{"compound": "TiCl₄ on an otherwise clean Nb(110) surface", "system": "adsorbed without dissociation, 0.81/nm²", "method": "vdW-DF2", "remark": "the same calculation in r2SCAN+rVV10 missed its lab check", "adsorption energy, defined as E(adsorbate/surface) − E(surface) − E(free adsorbate) [eV]": -2.78}
{"compound": "amorphous SiO2 with 4.1 OH per nm², carrying the product of O-H* + RuCp2 → O-Ru(C5H5)* + CpH", "system": "reaction Ru(C5H5)* + H2 → RuH* + CpH, surface cell area 1.45 nm², p = 10 Pa", "method": "transition-state theory on r2SCAN+rVV10", "remark": "not checked against measurements; a lower path may exist; a structure isn't fully relaxed; one patch of a glass that a learned potential made; the precursor's own reaction is doubtful; the slab has a lower form", "Arrhenius activation energy of the surface reaction starting from the adsorbed state at 250 °C [eV]": 1.37, "log10 A (s⁻¹), reaction from the adsorbed state, 250 °C": 12.4, "log10[k(250 °C)/s⁻¹] for the adsorbed precursor state reacting": -0.8, "log10 of the rate constant of the reverse reaction in s⁻¹ at 250 °C": 4.9, "base-10 logarithm of the per-site forward rate in s⁻¹ at 250 °C, assuming no reverse reaction": -8.0}
{"compound": "hydroxylated monoclinic ZrO₂ (1̄11) facet with 4.5 μ-OH groups per nm²", "system": "surface O atom (bonded to Zr, and to Zr of the adsorbate; accepting an H bond from O; 0.4 Å above the adsorbate-free surface's top heavy atom) beside the adsorbed product of the step O-Zr(NEtMe)3* + H2O → O-Zr(NEtMe)2(OH)* + HNEtMe (earlier: Zr(NEtMe)4 binds at O-H and loses NEtMe as HNEtMe), coverage 0.75 × 10¹⁴ cm⁻²", "method": "r2SCAN ΔSCF on r2SCAN+rVV10 geometries", "remark": "its lab check passed, but had no case like this; the product may have lower forms", "O 1s core ionization energy (relative to the vacuum level of the surface with no adsorbate, calibrated using one experimental peak) [eV]": 534.47, "O 1s relative binding energy (substrate line set to zero) [eV]": -0.19, "initial-state contribution to the substrate-referenced oxygen 1s binding-energy shift [eV]": -0.19, "final-state (screening) contribution to the O 1s binding energy shift from the substrate line [eV]": 0.00}
{"compound": "monoclinic HfO₂", "space_group": "P2₁/c", "system": "complex formed by a vacancy on the O sublattice and Si on the Hf site, charge +2, at a 3-fold site of O and a 4-fold site of O, C1 symmetry, local vibrational mode: the highest of 2", "method": "HSE06 at r2SCAN's lattice", "remark": "its lab check passed, but had no case like this; may lie within the host's longitudinal optical band", "harmonic vibrational frequency [cm-1]": 858}
{"compound": "pair of neutral Ge atoms in vacuum", "system": "lowest-energy state found, separate α and β spatial orbitals", "method": "scalar-relativistic r2SCAN", "⟨S²⟩ value at R = 0.6 Å": 0.00, "⟨S²⟩ value at R = 0.7 Å": 2.00, "⟨S²⟩ value at R = 0.8 Å": 0.00, "⟨S²⟩ value at R = 0.9 Å": 0.00, "⟨S²⟩ value at R = 1 Å": 0.00, "⟨S²⟩ value at R = 1.1 Å": 0.00}
{"compound": "AlSb", "space_group": "F4̄3m", "system": "(111) coherent twin boundary, rotation twin, +3% strain along the plane normal (tension positive), mechanical work at that constant stress taken into account", "method": "HSE06 on r2SCAN geometries", "remark": "not checked against measurements", "fault energy per unit area [mJ/m²]": 8.9}
{"compound": "the gas-phase reaction IrCp(chd) + NH3 → Ir(NH2)(chd) + CpH", "system": "chd: 1,3-cyclohexadiene", "method": "r2SCAN-D4//PBE0-D3(BJ)", "remark": "not checked against measurements", "ΔH(298 K) of reaction [kJ mol⁻¹]": 173.6}
{"compound": "GaN(101̄0) clean surface", "system": "reaction NH3(g) → NH2* + H* (dissociative adsorption; NH2 goes to the Ga atom and H to the N atom) at two top atoms that surface each other across a trough (bare Ga and bare N), A = 1.32 nm² per surface cell", "method": "HSE06-D3(BJ)//r2SCAN+rVV10", "remark": "r2SCAN+rVV10 missed its lab check on barriers", "activation energy from the adsorbed state [eV]": 0.21, "ΔE_TS with reactants at infinite separation as reference [eV]": -1.43, "barrier for the reverse reaction [eV]": 0.27}
{"compound": "an isolated pair of neutral N and Ir atoms", "system": "lowest electronic state found, spin-unrestricted", "method": "scalar-relativistic r2SCAN", "⟨S²⟩ value at R = 0.2 Å": 2.02, "⟨S²⟩ value at R = 0.25 Å": 2.02, "⟨S²⟩ value at R = 0.3 Å": 2.02, "⟨S²⟩ value at R = 0.35 Å": 2.03, "⟨S²⟩ value at R = 0.4 Å": 2.03, "⟨S²⟩ value at R = 0.45 Å": 2.03}
{"compound": "amorphous Si3N4 with 4.3 NH2 and 4.3 NH per nm²", "system": "reaction C3H8Cl2NSi* + H* → C3H9Cl2NSi at a full inhibitor layer of trichloro(propyl)silane (bound by Si(nPr)Cl3 + H* → SiC3H7Cl2* + HCl; 2.6 per nm²), 1.16 nm² cell", "method": "transition-state theory on r2SCAN+rVV10", "remark": "this method missed its lab check on layers' densities and losses; its edge-sharing tetrahedra may be unusually reactive; one patch of a glass that a learned potential made; the slab has a lower form", "forward activation energy from the Arrhenius equation at 250 °C [eV]": 2.75, "decadic logarithm of the prefactor k_0 (in s⁻¹) for the forward step at 250 °C": 13.5, "log10 k_fwd (k_fwd in s⁻¹) at 250 °C": -13.1}
{"compound": "In-Ga-Zn oxide (amorphous, 3:1:2 metal atomic ratio)", "system": "O atom (bonded to 1 In and 2 Zn; to 2 In and 2 Zn without the defect; 2.76 Å from the defect) at interstitial H (charge -1; as a hydroxyl; nearest metals In at 2.7 Å, In at 2.8 Å, In at 2.8 Å, Ga at 2.9 Å and Zn at 3.3 Å)", "method": "DFT (r2SCAN)", "remark": "such values missed their lab check; a learned potential made the glass; it may ionize in a larger cell; metals trap two of the electrons, and in HSE06 such forms are almost never as stable as charge +1", "NQCC C_Q for ¹⁷O [MHz]": 2.75, "EFG asymmetry parameter η": 0.79}
{"compound": "D022 Al3Hf", "space_group": "I4/mmm", "system": "averaged over orientations, single crystal with fully diffuse surfaces, D022 structure", "method": "PBEsol + a Boltzmann size-effect model", "remark": "not checked against measurements; its bulk resistivity comes from a calculation that missed its lab check", "295 K resistivity of a 5 nm-thick film [μΩ·cm]": 23.5, "295 K resistivity of a 10 nm-thick film [μΩ·cm]": 16.9, "295 K resistivity of a 20 nm-thick film [μΩ·cm]": 13.3, "295 K resistivity of a 50 nm-thick film [μΩ·cm]": 11.1}
{"compound": "Si substituting for one Al atom in the top layer of Al/Ir-terminated IrAl(110)", "method": "BEEF-vdW on rescaled rev-vdW-DF2 geometries", "remark": "the same calculation in rev-vdW-DF2 missed its lab check on pure metals", "Si-for-Al substitution energy vs. solid silicon and aluminum [eV]": 0.43, "segregation energy E_seg with respect to the same type of site at a depth of 4.4 Å (negative if this site is favoured) [eV]": -0.56}
{"compound": "Ge", "space_group": "Fd3̄m", "system": "Ge knock-on, 4-fold coordinated by Ge, 144 atoms in the cell, 0 K, knock-on direction ≈3° from [100] and 52° from an outward bond vector, Ge atom 1.5 Å ahead and 1.9 Å off that line, one run with recoil energy 17.2 eV", "method": "r2SCAN molecular dynamics", "time of maximum E_pot [fs]": 171.0, "distance of the primary knock-on atom (PKA) from its initial position when the potential energy is highest [Å]": 4.33, "minimum Ge–Ge distance reached in the cell [Å]": 2.03}
{"compound": "reaction Ru(Me-amd)2(CO)2(g) + 5 CH3CH2OH(g) → Ru(s) + 5 CH3CHO(g) + 2 CH2CO(g) + 2 N2(g) + 6 CH4(g)", "system": "Me-amd: N,N'-dimethylacetamidinate", "method": "optB88-vdW//rev-vdW-DF2", "remark": "this method missed its lab check, putting depositions too far uphill", "ΔE_el for the reaction [eV]": 2.17, "reaction free energy at 200 °C with each gas at 1 bar [eV]": -5.20, "reaction free energy at 300 °C with each gas at 1 bar [eV]": -6.50, "reaction free energy at 400 °C with each gas at 1 bar [eV]": -7.79}
{"compound": "gaseous (1,5-cyclooctadiene)(ethylcyclopentadienyl)iridium (Ir(EtCp)(cod))", "system": "C atom (bonded to H, 2 C and Ir; C-C 1.44 to 1.53 Å, C-Ir 2.11 Å; one of 4 alike), molecule in vacuo", "method": "RPBE ΔSCF on r2SCAN+rVV10 geometries", "remark": "its lab check passed, but lacked some of these elements", "carbon 1s ionisation energy referred to the vacuum level and calibrated against one measured line [eV]": 289.26, "C 1s core-level shift with respect to C bound to 4 H atoms in gaseous CH₄ [eV]": -1.58}
{"compound": "amorphous InGaZnO₄ with 6.9 OH per 100 Å² of surface", "system": "reaction MoO2Cl2 → MoO2Cl* + Cl* at a full inhibitor layer of (dimethylamino)trimethylsilane (bound by SiMe3(NMe2) + H* → SiC3H9* + C2H7N; 3.4 per nm²), less one molecule per cell,, A = 1.16 nm² per cell", "method": "ωB97M-V//r2SCAN+rVV10", "remark": "not checked against measurements; one patch of a glass that a learned potential made; the slab has a lower form", "reaction energy to the adsorbed products, relative to the separated reactants [eV]": -1.95}
{"compound": "amorphous TiO2 with 4.1 OH per nm²", "system": "inhibitor layer of trimethoxy(propyl)silane (bound by Si(nPr)(OMe)3 + H* → SiC5H13O2* + CH4O), 1.46 nm² cell", "method": "optB88-vdW//r2SCAN+rVV10", "remark": "r2SCAN+rVV10 missed its lab check on layers' densities and losses; one patch of a glass that a learned potential made; sensitive to the site", "reaction energy per additional molecule on increasing the coverage from 0 to 0.7 nm⁻² [eV]": -1.29, "reaction energy per additional molecule on increasing the coverage from 0.7 to 1.4 nm⁻² [eV]": -1.11, "reaction energy per additional molecule on increasing the coverage from 1.4 to 2 nm⁻² [eV]": -0.79, "reaction energy per additional molecule on increasing the coverage from 2 to 2.7 nm⁻² [eV]": -0.49}
{"compound": "gas-phase dissociation Nb(NMe2)⁺ → Nb⁺ + NMe2", "method": "ωB97M-V//ωB97X-D3(BJ)", "remark": "not checked against measurements; unsure, as CCSD(T) disagrees; an atom's spin-orbit lowering may be too small", "dissociation energy at 0 K [eV]": 3.99}
{"compound": "the gas-phase ion-pair formation e⁻ + TiCl3(NHMe) → TiCl3⁻ + NHMe⁺ (rearranged) + e⁻", "method": "ωB97M-V//ωB97X-D3(BJ)", "remark": "not checked against measurements; unsure, as CCSD(T) disagrees", "thermodynamic energy threshold E_thr at 0 K [eV]": 6.82}
{"compound": "clean Mo(110) surface", "system": "reaction Ru(EtCp)(NC4H4) → C11H12NRu* + H* (by C-H scission; Ru(EtCp)(NC4H4) = (ethylcyclopentadienyl)(pyrrolyl)ruthenium), A = 1.12 nm² per cell", "method": "rev-vdW-DF2//r2SCAN+rVV10", "remark": "not checked against measurements", "reaction energy to the adsorbed products relative to the separated reactants (annealed surface) [eV]": -4.90}
{"compound": "amorphous Al₂O₃ with 7.2 OH per 100 Å² of surface", "system": "reaction [C2H3O2]* + Hf(NMe2)4 → NMe2* + [C2H3O2]Hf(NMe2)3* (Hf(NMe2)4 = tetrakis(dimethylamido)hafnium) at a full inhibitor layer of acetic acid (bound by AcOH + OH* → C2H3O2* + H2O; 5.4 per nm²), less one molecule per cell,, A = 1.11 nm² per cell", "method": "optB88-vdW//r2SCAN+rVV10", "remark": "not checked against measurements; in the adsorbed product the ligand only bridges to the surface; one patch of a glass that a learned potential made; the reference layer relaxed to a lower form; the slab has a lower form", "reaction energy to the adsorbed products, relative to the separated reactants [eV]": -0.99}
{"compound": "planar-constrained hexagonal h-AlN with 4.17% of the cations replaced by Gd", "system": "0 GPa, Al₄₆Gd₂N₄₈ quasirandom supercell, single configuration", "method": "r2SCAN+rVV10", "effective coordination number of aluminum": 4.6, "mean bond distance of Al to its bonded neighbours [Å]": 1.950, "effective coordination number of gadolinium": 4.9, "mean bond distance of Gd to its bonded neighbours [Å]": 2.210, "effective coordination number of nitrogen": 4.5, "mean bond distance of N to its bonded neighbours [Å]": 1.954}
{"compound": "wurtzite Al0.67Sc0.33N with B on 8.33% of the cation sites", "system": "(0001) film at -1% biaxial strain, one quasi-random Al28Sc16B4N48 cell", "method": "r2SCAN+rVV10", "volumetric mass density [g/cc]": 3.404, "effective polar-mode frequency perpendicular to the c-axis [cm-1]": 612, "effective IR-active phonon frequency for E ∥ c [cm-1]": 437}